{"formula": "CuAl₂", "sg": "I4/mcm, tetragonal", "case": "tungsten atoms randomly occupying aluminum lattice sites, defect-to-lattice-site ratio 11.9:100, corresponding to 18% of the aluminum positions", "xc": "DFT-PBEsol", "remark": "a cell changed shape, which a film might not allow", "typical distance from W to the nearest W [Å]": 2.63, "typical distance from W to the nearest Cu [Å]": 2.62, "typical distance from W to the nearest Al [Å]": 2.63, "typical distance from Cu to the nearest Cu [Å]": 2.36, "typical distance from Cu to the nearest Al [Å]": 2.47, "typical distance from Al to the nearest Al [Å]": 2.72}